DFT results

| Compound | Symmetry | Theory | Theoretical band gap [eV] |
|---|---|---|---|
| W2Ta | P-3m1 | GGA-PBE | 0.00 |
| Ge2N2O | Cmc21 | PBE0@PBE | 4.71 |